DFT results

rhombohedral Cd<sub>3</sub>HgSb<sub>4</sub>As<sub>4</sub> (R3m, #160), biaxially strained by +1.5% in the (0001) plane by r²SCAN-L (remark: doubtful) => E<sub>strain</sub> 2.261 meV atom⁻¹
orthorhombic TiGeO<sub>4</sub> (Cmmm, #65), uniaxially strained by +1.5% along [001], zero transverse strain by BLYP => E<sub>strain</sub> 3.188 meV atom⁻¹, uniaxial stress σ (positive in tension) 6.331 GPa
ilmenite-type NaNbO<sub>3</sub> (R-3, #148), biaxially strained by +2% in the (0001) plane by GGA-PBEsol => E<sub>strain</sub> 8.897 meV atom⁻¹, mean in-plane normal stress in the tension-positive convention 5.431 GPa
brookite TiO2 (Pbca), +6.75% shear strain between [100] and [001] by CHGNet 0.3.0 (machine-learned potential) => E<sub>strain</sub> 10.39 meV atom⁻¹, shear stress 4.530 GPa
CuAu-type CuInSe<sub>2</sub>, biaxially strained by +1.5% in the (001) plane by PET-OMAD-S+D3(BJ) (machine-learned potential) => E<sub>strain</sub> 1.772 meV atom⁻¹, mean in-plane normal stress in the tension-positive convention 0.792 GPa
orthorhombic PdP<sub>2</sub>O<sub>6</sub> (Pmna, #53), uniaxially strained by +3% along [100], zero transverse strain by MACE-MPA-0 (machine-learned potential) => E<sub>strain</sub> 4.843 meV atom⁻¹, uniaxial stress σ (positive in tension) 3.379 GPa
tetragonal tantalum arsenide (TaAs) (I4<sub>1</sub>md, #109), +1.5% uniaxial deformation along [001] by AM05 => E<sub>strain</sub> 2.144 meV atom⁻¹, uniaxial stress σ (positive in tension) 2.493 GPa
tetragonal manganese beryllium zinc oxide (MnBeZn<sub>2</sub>O<sub>4</sub>) (I-42m, #121), -0.8% uniaxial deformation along [110] by PET-OMat-S (machine-learned potential) => E<sub>strain</sub> 0.341 meV atom⁻¹, uniaxial stress σ (positive in tension) -0.864 GPa
tetragonal KN<sub>3</sub>, -2% uniaxial deformation along [100] by GGA-PBEsol => E<sub>strain</sub> 0.813 meV atom⁻¹, uniaxial stress σ (positive in tension) -0.808 GPa
AgCd2AlTe4 (I-42m), +3% biaxial strain in the (001) plane, other dimensions held by DFT-LDA => E<sub>strain</sub> 16.92 meV atom⁻¹, mean in-plane normal stress in the tension-positive convention 2.848 GPa
monoclinic Cu<sub>2</sub>ZnSiS<sub>2</sub>Te<sub>2</sub> (C2, #5), biaxially strained by +1.5% in the (001) plane by r²SCAN => E<sub>strain</sub> 3.212 meV atom⁻¹, mean in-plane normal stress in the tension-positive convention 1.546 GPa
tetragonal PbTiO3 (P4mm), -1.2% uniaxial strain along [100] by r²SCAN => E<sub>strain</sub> 0.433 meV atom⁻¹, uniaxial stress σ (positive in tension) -1.282 GPa